DFT results

A two-dimensional (2D) nanosheet of Hg₃AsSe₄I (isotropic in-plane strain of +0.5%) was studied in HSE06@PBE (remark: doubtful), where its ionization potential (IP) equals 6.2 eV. A two-dimensional (2D) nanosheet of Mg₂SiSe₆S (isotropic in-plane strain of +1.5%) was studied in DFT (r2SCAN) (remark: doubtful: the cells may differ in a second way, such as a distortion that only some of them made, so their differences needn't come from the stated change), where its ionization potential (IP) equals 6.3 eV. A sheet of GeAsSe was studied in r2SCAN+rVV10, where its ionization potential (IP) equals 5.9 eV. A two-dimensional (2D) nanosheet of Sb₂Se₃ was studied in PBE0@PBE, where its ionization potential (IP) equals 5.7 eV.